Calculations on Cu3NbSe2S2 (space group Cmm2) with rSCAN yield a hole mass (harmonic mean over directions) of 0.675 m_e.

Calculations on BaSrZr2O6 (space group P4/mmm) (+1.6% uniaxial strain along [100]) with PBEsol yield an energy relative to the unstrained cell of 3.185 meV/atom and a uniaxial stress, positive in tension of 4.417 GPa.

Calculations on BrClK2 (space group R-3m, #166) (under uniaxial strain of -1.5% in the [11-20] direction) with PBEsol+D3(BJ) yield a calculated smallest direct gap of 4.330 eV.

Calculations on Mo2S3Se (space group C2/m, #12) (under biaxial strain of -0.8% in the (100) plane) with PBE+D3(BJ) yield a volume of 17.7 Å³/atom.